First-principles data

formula & space group & experiment & functional & remark & formation energy [eV per atom] \\
\hline
Ba2TiTaO6 & Fm-3m & - & optB88-vdW & doubtful: it includes the strain energy of another functional's geometry & -3.4 \\
InAlAsSb & P2221 & - & LDA & - & -0.2 \\
Hf2Zr2VMoNi2 & I4mm & - & r²SCAN+rVV10 & doubtful: it includes the strain energy of another functional's geometry & -0.2 \\
BaInGeH & P3m1 & - & r²SCAN & - & -0.6 \\
RhPTe & P213 & - & LDA & - & -0.6 \\
BaSn2S3 & I4/mmm & - & LDA & - & -1.0 \\
ScZn2SbS3O3 & P1 & - & r²SCAN & - & -1.4 \\
Zr2Ta2Au & I4/mmm & - & PBEsol & - & -0.2 \\
LaAg4In2 & I4/mmm & - & AM05 & doubtful: it includes the strain energy of another functional's geometry & -0.3 \\
Ga2AlP2As & Imm2 & - & PBEsol & - & -0.4 \\
ReNi5 & Cmmm & - & AM05 & doubtful: it includes the strain energy of another functional's geometry & 0.0 \\
Ti5VC6 & P-3m1 & - & r²SCAN+rVV10 & - & -1.0 \\
Cs2BaSn2Te4 & C2/m & - & r²SCAN+SOC & - & -1.1 \\
SrGeCl & R-3m & - & PBEsol & - & -1.5 \\
Zr6AgGa & Pm-3 & - & PBEsol & - & -0.2 \\
YLuV2Se8 & I-4 & - & rSCAN & doubtful: it includes the strain energy of another functional's geometry & -1.1 \\
Ca2CdTe3 & P-3m1 & - & PBEsol & - & -1.2 \\
GaB4N4P & R3m & - & LDA & doubtful: it includes the strain energy of another functional's geometry & -0.8 \\
Ba2MgAl7 & P-4m2 & - & r²SCAN & - & -0.3 \\
Al5P3As2 & Imm2 & - & r²SCAN & - & -0.7 \\
Ta2Al & Fmmm & Ta2Al (P42/mnm): formation enthalpy = -34.2 kJ/mol (298 K, Knudsen effusion mass spectrometry) & RPA@r²SCAN & - & -0.1 \\
Ba2SrLa3N3O3 & Cm & - & vdW-DF2 & - & -2.4 \\
Ag2CuAsTe4 & I-4 & - & r²SCAN & - & 0.0 \\
HfMoGe4 & C2/m & - & r²SCAN & - & -0.2 \\